DFT results

Calculations on Hf2PdH2 [I4/mmm] (+1.5% biaxial strain in the (001) plane) with PBE yield a lattice constant a of 3.254 Å, a lattice constant c of 12.02 Å, a density of 12.15 g/cm³, a mean distance to the nearest neighbour of 2.238 Å, a shortest distance from Hf to its first shell of neighbours of 2.082 Å and a longest distance from Hf to its first shell of neighbours of 2.082 Å.

With r2SCAN, we obtain for BiInGa2O6 (bismuth indium gallium oxide) [R-3] (ordered R-3 structure with 100% unlike-atom pairs) a hole mass (harmonic mean over directions) of 2.220 m_e.

With GW (G0W0@PBE), we obtain for BiSbO4 [Cmmm] (+0.8% uniaxial strain along [001]) a calculated band gap of 1.63 eV.

With PBEsol, we obtain for Cs4SnTeS3 [Cm] (ordered Cm structure with 50% unlike-atom pairs) an energy relative to the R3m order of 0.002 meV/atom.

Calculations on La2FeAlO6 (lanthanum iron aluminum oxide) [P4/mmm] (P = 20 GPa) with PET-OMat-S (machine-learned potential) yield a volume of 10.3 Å³/atom.

Calculations on ErHf2Zr [Pmm2] with PBEsol yield a volume of 23.1 Å³/atom.

With PBE, we obtain for YSc2InN4 (yttrium scandium indium nitride) [I4/mmm] a bulk modulus of 175 GPa.

Calculations on the Fe-Co-Ni compound Fe2Co5Ni3 [P3m1] with SevenNet-0 (machine-learned potential) yield a volume of 10.5 Å³/atom.

With MACE-MPA-0 (machine-learned potential), we obtain for Mg2Zn3O5 [Imm2] (+1% biaxial strain in the (001) plane) an energy relative to the unstrained cell of 0.806 meV/atom and a mean in-plane stress, positive in tension of 1.021 GPa.

Calculations on α-aluminum hydride (-1% uniaxial strain parallel to [0001]) with PBE yield an energy relative to the unstrained cell of 0.317 meV/atom and a uniaxial stress, positive in tension of -1.031 GPa.

With PBE+D3(BJ), we obtain for H2TaNbS6 [R3] a volume of 16.1 Å³/atom.

Calculations on CrB-type strontium monosilicide [Cmcm] with PBEsol (remark: without LO-TO splitting) yield a highest zone-center phonon frequency of 353 cm-1.

Calculations on AuCuV2Te4 [P-6m2] with PBE yield a formation energy of -0.07 eV/atom.

With PBE+D3(BJ), we obtain for NbW3S2Se6 [Cm] (+1.6% biaxial strain in the (001) plane) (remark: doubtful: the average over energy may be far from the value at the Fermi level itself, and can even change the other way) a density of states within about 0.4 eV of the Fermi level of 0.271 states/eV per atom.

With PBE, we obtain for Sc3InAl2N6 (scandium indium aluminum nitride) [Cm] (-0.75% (001) biaxial strain) a mean electron effective mass of 0.49 m_e.

Calculations on Al2In2BiAs2Sb [Pmm2] (-1% uniaxial strain parallel to [010]) with PET-OMat-S (machine-learned potential) yield an energy relative to the unstrained cell of 0.592 meV/atom and a uniaxial stress, positive in tension of -0.623 GPa.